P on Si's site next to interstitial O in beta-Si3N4 [P63/m] (net spin 1 μB at charge -2 and 0 μB at charge -3, in a metastable form at charge -3) was studied in hybrid DFT (HSE06) (remark: one charge is never the lowest (negative U)), where its configuration coordinate displacement ΔQ for the -2/-3 transition equals 8.20 amu^½ Å and its largest atomic displacement between the -2 and -3 charge states equals 1.11 Å.
Within G0W0@ωB97X-D3(BJ)//ωB97X-D3(BJ), gaseous CoCp(C4H6) (name: (butadiene)(cyclopentadienyl)cobalt) (remark: not checked against measurements) is found to have an electron binding energy of occupied level 7, numbered downward from the highest with degenerate levels taken together of 9.5 eV, an electron binding energy of occupied level 8, numbered downward from the highest with degenerate levels taken together of 11.3 eV, an electron binding energy of occupied level 9, numbered downward from the highest with degenerate levels taken together of 12.7 eV, an electron binding energy of occupied level 10, numbered downward from the highest with degenerate levels taken together of 12.9 eV, an electron binding energy of occupied level 11, numbered downward from the highest with degenerate levels taken together of 13.1 eV and an electron binding energy of occupied level 12, numbered downward from the highest with degenerate levels taken together of 13.6 eV.
A C atom (bonded to H and 2 C; one of 4 alike) of intact adsorbed NiCp2 on (0001) face of ruthenium with 25% of its hcp hollows filled by oxygen in a 2×2 superstructure (θ = 0.99 nm⁻²) was studied in RPBE ΔSCF on r²SCAN+rVV10 geometries (remark: not checked against measurements; partly dissociated, with a bond stretched by over 18%), where its XPS chemical shift of C 1s vs. C bonded to 4 H in CH4(g) (adsorbate-free surface work function added) equals -2.49 eV.
Within PBEsol on r²SCAN+rVV10 geometries, an unsupported (001) nanosheet comprising 6 cationic layers of antipolar Pbca-Hf0.5Zr0.5O2 (indexed on a 10.0 × 5.2 × 5.1 Å cell, Hf and Zr in alternate planes, bare, doped with 1 Ti for Hf per 53 Å² cell, dopants in the middle layers) (remark: not checked against measurements) is found to have an E_sol (from rutile TiO2, releasing m-HfO2) of 0.418 eV per Ti and a doping-induced change in vacuum-level offset (absolute value) of 0.02 eV.
H2O on Rh(111) with 1.9 preadsorbed MeCp ligands per nm² (A = 1.57 nm²) was studied in RPBE//rev-vdW-DF2 (remark: the same calculation in rev-vdW-DF2 missed its lab check on clean surfaces), where its E_ad (negative = bound) equals -0.11 eV.
The band of the In-Cl stretch of Cl bonded to In (one mode per cell) at the reacting site after the step HfCl4 → HfCl3* + Cl* on InP(110), clean surface (simulation cell of 1.5 nm²) was studied in DFT-PBEsol (remark: the product may have lower forms), where its average length of the stretching bonds equals 2.378 Å.
An O atom (bonded to 3 Ga; 3.52 Å from the defect) at an O vacancy holding two H (charge 0; as two H on metals; the missing O was bonded to 3 Ga; nearest metals Ga at 1.7 Å, Ga at 1.9 Å, Ga at 2.1 Å, Zn at 2.9 Å and Ga at 3.0 Å) in amorphous Ga-Zn oxide (Ga:Zn = 5:1) was studied in HSE06 on r²SCAN geometries (remark: such values missed their lab check; a learned potential made the glass), where its oxygen-17 quadrupolar coupling C_Q equals 3.76 MHz.
Within DFT (r2SCAN), interstitial Ni in zinc-blende ZnS [F-43m] is found to have a Q_Bader(Ni), q = +2 of 0.77 e, a Q_Bader(Ni), q = +1 of 0.44 e and a Q_Bader(Ni), q = 0 of 0.15 e.
Within DFT (r2SCAN), an O atom (bonded to 3 In and 1 Zn; 2.41 Å from the defect) at an O vacancy with one H 2.3 Å away (charge -1; as H on metal; the missing O was bonded to 3 In; the metals nearest to the vacant site are In at 1.5 Å, In at 1.9 Å, In at 2.3 Å, In at 3.1 Å and In at 3.5 Å) in a-In–Ga–Zn–O with cation ratio In:Ga:Zn = 10:1:1 (remark: not checked against measurements; a learned potential made the glass; it may ionize in a larger cell; metals trap two of the electrons, and in HSE06 such forms are almost never as stable as charge +1; without the cell's charged background, about 0.2 eV higher per unit of positive charge; with the core hole its sign may differ) is found to have a ΔE_B(O 1s, initial state) with respect to the pristine-film O average of 0.14 eV and an initial-state oxygen 1s core-electron binding energy minus that of the same atom without the defect of 0.08 eV.
Within RPBE//r²SCAN+rVV10, the reaction O-H* + O-Y(MeCp)2* → (O)2Y(MeCp)* + MeCpH (later ligand exchange; following O-H* + Y(MeCp)3 → O-Y(MeCp)2* + MeCpH; the grafted Y is bonded to one O and one OH of the surface) on amorphous SiO2 with 4.1 OH per nm² (1.45 nm² cell) (remark: not checked against measurements; one patch of a glass that a learned potential made) is found to have a ΔE_rxn (to separated products) of 0.57 eV, a ΔE_rxn to the separated products at the best site found of 0.57 eV, an E_adsorbed products − E_reactants, before desorption of 0.21 eV and a ΔE_des (gaseous product) of 0.36 eV.
Within LAK on r²SCAN geometries, a Zn atom (bonded to 5 O; 3.85 Å from the defect) at an O vacancy holding one H (charge +1; as H on metal; the missing O was bonded to 1 Ga and 2 Zn; nearest metals Ga at 1.8 Å, Zn at 2.1 Å, Zn at 2.8 Å, Zn at 3.2 Å and Zn at 3.3 Å) in a-In–Ga–Zn–O with cation ratio In:Ga:Zn = 1:1:4 (remark: such values missed their lab check; a learned potential made the glass) is found to have a ⁶⁷Zn NQCC (C_Q) of 16.7 MHz.
Within RPBE on r²SCAN geometries, interstitial Ta in amorphous Cu50Zr50 (relaxed from the largest voids, site-averaged) (remark: not checked against measurements; a learned potential made the glass) is found to have a dissolution energy relative to bulk Ta of 1.12 eV and a solution energy at the transition state of the lowest-barrier hop (bulk Ta reference) of 1.96 eV.